{"formula": "amorphous phase of In-Ga-Zn-O with 3:1:1 cation stoichiometry", "case": "O atom (bonded to 2 In and 1 Ga; to 3 In and 1 Ga without the defect; 3.16 Å from the defect) at an O vacancy (charge +2; the missing O was bonded to 4 In; nearest metals In at 2.2 Å, In at 2.5 Å, In at 2.6 Å, In at 2.7 Å and In at 3.1 Å)", "xc": "DFT-r2SCAN", "remark": "not checked against measurements; a learned potential made the glass; without the cell's charged background, about 0.2 eV higher per unit of positive charge; with the core hole its sign may differ", "initial-state oxygen 1s core-electron binding energy minus its mean value in the film without defects [eV]": 0.21, "change in the atom's initial-state O 1s binding energy on introducing the defect [eV]": -0.32}
{"formula": "amorphous gallium zinc oxide with an atomic Ga:Zn ratio of 1:5", "case": "O atom (bonded to 4 Zn; 3.49 Å from the defect) at interstitial H (charge +1; as a hydroxyl; nearest metals Ga at 2.5 Å, Zn at 2.6 Å, Zn at 2.9 Å, Zn at 2.9 Å and Zn at 3.0 Å)", "xc": "DFT-r2SCAN", "remark": "not checked against measurements; a learned potential made the glass; without the cell's charged background, about 0.2 eV higher per unit of positive charge; with the core hole its sign may differ", "initial-state oxygen 1s core-electron binding energy minus its mean value in the film without defects [eV]": 0.33, "change in the atom's initial-state O 1s binding energy on introducing the defect [eV]": 0.03}
{"formula": "amorphous indium gallium oxide with an atomic In:Ga ratio of 1:2", "case": "O atom (bonded to 1 In and 2 Ga; 3.11 Å from the defect) at interstitial H (charge +1; as a hydroxyl; nearest metals Ga at 2.5 Å, In at 2.9 Å, In at 2.9 Å, Ga at 3.0 Å and Ga at 3.2 Å)", "xc": "DFT-r2SCAN", "remark": "not checked against measurements; a learned potential made the glass; the structure isn't a minimum in HSE06; without the cell's charged background, about 0.2 eV higher per unit of positive charge; with the core hole its sign may differ", "initial-state oxygen 1s core-electron binding energy minus its mean value in the film without defects [eV]": -0.09, "change in the atom's initial-state O 1s binding energy on introducing the defect [eV]": 0.13}
{"formula": "amorphous phase of In-Ga-Zn-O with 1:1:4 cation stoichiometry", "case": "O atom (bonded to 1 In and 3 Zn; 2.84 Å from the defect) at an O vacancy holding one H (charge +1; as H on metal; the missing O was bonded to 1 Ga and 2 Zn; nearest metals Ga at 1.8 Å, Zn at 2.1 Å, Zn at 2.8 Å, Zn at 3.2 Å and Zn at 3.3 Å)", "xc": "DFT-r2SCAN", "remark": "not checked against measurements; a learned potential made the glass; without the cell's charged background, about 0.2 eV higher per unit of positive charge; with the core hole its sign may differ", "initial-state oxygen 1s core-electron binding energy minus its mean value in the film without defects [eV]": 0.50, "change in the atom's initial-state O 1s binding energy on introducing the defect [eV]": 0.22}
{"formula": "amorphous indium zinc oxide with an atomic In:Zn ratio of 1:3", "case": "O atom (bonded to 2 In and 2 Zn; 3.09 Å from the defect) at interstitial H (charge +1; as a hydroxyl; nearest metals Zn at 2.4 Å, In at 2.5 Å, Zn at 2.5 Å, In at 2.6 Å and Zn at 3.0 Å)", "xc": "DFT-r2SCAN", "remark": "not checked against measurements; a learned potential made the glass; without the cell's charged background, about 0.2 eV higher per unit of positive charge; with the core hole its sign may differ", "initial-state oxygen 1s core-electron binding energy minus its mean value in the film without defects [eV]": 0.23, "change in the atom's initial-state O 1s binding energy on introducing the defect [eV]": 0.28}
{"formula": "amorphous phase of In-Ga-Zn-O with 1:2:1 cation stoichiometry", "case": "O atom (bonded to 1 In and 2 Ga; 2.63 Å from the defect) at an O vacancy (charge 0; the missing O was bonded to 1 In and 3 Ga; nearest metals Ga at 1.4 Å, In at 2.0 Å, Ga at 2.3 Å, Ga at 2.6 Å and Ga at 3.5 Å)", "xc": "DFT-r2SCAN", "remark": "not checked against measurements; a learned potential made the glass; with the core hole its sign may differ", "initial-state oxygen 1s core-electron binding energy minus its mean value in the film without defects [eV]": -0.16, "change in the atom's initial-state O 1s binding energy on introducing the defect [eV]": 0.09}
{"formula": "amorphous gallium zinc oxide with an atomic Ga:Zn ratio of 1:1", "case": "O atom (bonded to 2 Ga and 1 Zn; 3.86 Å from the defect) at interstitial H (charge +1; as a hydroxyl; nearest metals Zn at 2.3 Å, Zn at 2.4 Å, Zn at 2.4 Å, Zn at 2.6 Å and Ga at 3.6 Å)", "xc": "DFT-r2SCAN", "remark": "not checked against measurements; a learned potential made the glass; without the cell's charged background, about 0.2 eV higher per unit of positive charge; with the core hole its sign may differ", "initial-state oxygen 1s core-electron binding energy minus its mean value in the film without defects [eV]": -0.03, "change in the atom's initial-state O 1s binding energy on introducing the defect [eV]": 0.12}
{"formula": "amorphous form of Ga2O3", "case": "O atom (bonded to 4 Ga; to 3 Ga without the defect; 3.77 Å from the defect) at an O vacancy with one H 2.4 Å away (charge -1; as H on metal; the missing O was bonded to 4 Ga; the metals nearest to the vacant site are Ga at 1.2 Å, Ga at 1.5 Å, Ga at 3.2 Å, Ga at 3.4 Å and Ga at 3.4 Å)", "xc": "DFT-r2SCAN", "remark": "not checked against measurements; a learned potential made the glass; metals trap two of the electrons; without the cell's charged background, about 0.2 eV higher per unit of positive charge; with the core hole its sign may differ", "initial-state oxygen 1s core-electron binding energy minus its mean value in the film without defects [eV]": 0.63, "change in the atom's initial-state O 1s binding energy on introducing the defect [eV]": 0.11}